Calculated properties

Calculations on tetragonal B₇N₆P (space group I-4m2, tetragonal) with PBEsol yield a lattice parameter a of 2.636 Å, a lattice parameter c of 26.41 Å, a crystallographic density D_x of 3.450 g cm⁻³, an average distance from each atom to its closest neighbor of 1.605 Å, a minimum distance from B to its nearest neighbors of 1.581 Å and a distance from B to its farthest first-shell neighbor of 1.589 Å.
Calculations on PbSi2Ge3 (space group C222) (+3% biaxial strain in the (010) plane) with PBE yield a lattice parameter a of 6.013 Å, a length of lattice vector b of 17.10 Å, a lattice parameter c of 6.067 Å, a crystallographic density D_x of 5.123 g cm⁻³, an average distance from each atom to its closest neighbor of 2.525 Å and a minimum distance from Pb to its nearest neighbors of 2.724 Å.
Calculations on Al2B3N3P2 (space group Cm) with r2SCAN yield a lattice parameter a of 9.781 Å, a length of lattice vector b of 3.070 Å, a lattice parameter c of 7.540 Å, a crystallographic density D_x of 3.126 g cm⁻³, an average distance from each atom to its closest neighbor of 1.713 Å and a ∠(a, c) of the conventional cell of 116.7 degrees.
With PBEsol, we obtain for tetragonal HfZr₂TiO₈ (space group P-4m2, tetragonal) (at a pressure of 4 GPa) a lattice parameter a of 3.510 Å, a lattice parameter c of 10.19 Å, a crystallographic density D_x of 7.102 g cm⁻³, an average distance from each atom to its closest neighbor of 2.024 Å, a minimum distance from Hf to its nearest neighbors of 2.042 Å and a distance from Hf to its farthest first-shell neighbor of 2.042 Å.
Calculations on hexagonal ScTaSbP (space group P-6m2, hexagonal) (-2.4% uniaxial strain parallel to [1-100]) with PBEsol yield a lattice parameter a of 3.604 Å, a lattice parameter c of 13.36 Å, a crystallographic density D_x of 8.238 g cm⁻³, an average distance from each atom to its closest neighbor of 2.580 Å, a minimum distance from Ta to its nearest neighbors of 2.459 Å and a distance from Ta to its farthest first-shell neighbor of 2.474 Å.
With PBEsol, we obtain for Ti2Nb2MoN5 (space group Cm) (+3.6% biaxial strain in the (001) plane) a lattice parameter a of 10.58 Å, a length of lattice vector b of 3.100 Å, a lattice parameter c of 7.288 Å, a crystallographic density D_x of 7.192 g cm⁻³, an average distance from each atom to its closest neighbor of 2.117 Å and a minimum distance from Ti to its nearest neighbors of 2.065 Å.
With PBEsol, we obtain for orthorhombic Pb₂BiTaO₆ (space group Amm2, orthorhombic) a lattice parameter a of 8.067 Å, a length of lattice vector b of 6.326 Å, a lattice parameter c of 6.524 Å, a crystallographic density D_x of 8.981 g cm⁻³ and an average distance from each atom to its closest neighbor of 2.068 Å.
Calculations on rhombohedral Li₃Ni₃AgO₈ (space group R-3m, rhombohedral) (at a pressure of 15 GPa) with PBEsol yield a lattice parameter a of 5.704 Å, a lattice parameter c of 13.17 Å, a crystallographic density D_x of 5.808 g cm⁻³, an average distance from each atom to its closest neighbor of 1.912 Å, a minimum distance from Ag to its nearest neighbors of 2.072 Å and a distance from Ag to its farthest first-shell neighbor of 2.072 Å.
With PBE, we obtain for orthorhombic Zr₁₀Cr₃Ge (space group Ama2, orthorhombic) a lattice parameter a of 8.701 Å, a length of lattice vector b of 15.14 Å and a lattice parameter c of 8.744 Å.
With PBEsol, we obtain for orthorhombic YInAl₂N₄ (space group Pmmm, orthorhombic) (at a pressure of 5 GPa) a lattice parameter a of 3.158 Å, a length of lattice vector b of 4.489 Å, a lattice parameter c of 6.221 Å, a crystallographic density D_x of 5.907 g cm⁻³, an average distance from each atom to its closest neighbor of 2.205 Å and a minimum distance from Al to its nearest neighbors of 2.200 Å.
With r2SCAN+D3(BJ), we obtain for orthorhombic BiSbS₃ (space group Immm, orthorhombic) (at a pressure of 4 GPa) a lattice parameter a of 4.331 Å, a length of lattice vector b of 5.100 Å, a lattice parameter c of 20.55 Å, a crystallographic density D_x of 6.247 g cm⁻³, an average distance from each atom to its closest neighbor of 2.628 Å and a minimum distance from S to its nearest neighbors of 2.550 Å.
Calculations on tetragonal LiCr₂InF₈ (space group I422, tetragonal) ((001) plane strained biaxially by -2.4%) with PBE yield a lattice parameter a of 5.167 Å, a lattice parameter c of 10.56 Å, a crystallographic density D_x of 4.450 g cm⁻³, an average distance from each atom to its closest neighbor of 2.027 Å, a minimum distance from In to its nearest neighbors of 2.224 Å and a distance from In to its farthest first-shell neighbor of 2.224 Å.
With PBE+D3(BJ), we obtain for romarchite (tin monoxide) ((001) plane strained biaxially by -1.2%) a lattice parameter a of 3.792 Å, a lattice parameter c of 4.780 Å, a crystallographic density D_x of 6.509 g cm⁻³, an average distance from each atom to its closest neighbor of 2.232 Å, a minimum distance from O to its nearest neighbors of 2.232 Å and a distance from O to its farthest first-shell neighbor of 2.232 Å. As measured, unstrained SnO (black tetragonal, P4/nmm) has a density of 6.32 g/cm³. As measured, unstrained SnO (tP4, P4/nmm) has a = 3.81 Å.
With PBE, we obtain for orthorhombic CrGeTe₂ (space group Pnnm, orthorhombic) ((001) plane strained biaxially by -0.8%) a lattice parameter a of 6.745 Å, a length of lattice vector b of 7.255 Å, a lattice parameter c of 4.131 Å, a crystallographic density D_x of 6.240 g cm⁻³, an average distance from each atom to its closest neighbor of 2.872 Å and a minimum distance from Ge to its nearest neighbors of 2.912 Å.
With PBEsol, we obtain for tetragonal TaVO₄ (space group P-42₁m, tetragonal) (non-spin-polarized) a lattice parameter a of 4.705 Å, a lattice parameter c of 5.794 Å, a crystallographic density D_x of 7.661 g cm⁻³ and an average distance from each atom to its closest neighbor of 1.962 Å.
With rev-vdW-DF2, we obtain for h-boron nitride (space group P6₃/mmc, hexagonal) ((0001) plane strained biaxially by -1.5%) a lattice parameter a of 2.475 Å, a lattice parameter c of 6.548 Å, a crystallographic density D_x of 2.373 g cm⁻³, an average distance from each atom to its closest neighbor of 1.429 Å, a minimum distance from B to its nearest neighbors of 1.429 Å and a distance from B to its farthest first-shell neighbor of 1.429 Å. In the lab, unstrained BN (h-BN, P63/mmc) shows a density of 2.28 g/cm³ (298 K). In the lab, unstrained BN (hexagonal, graphite-like (B12), P63/mmc) shows a = 2.51, c = 6.69 Å.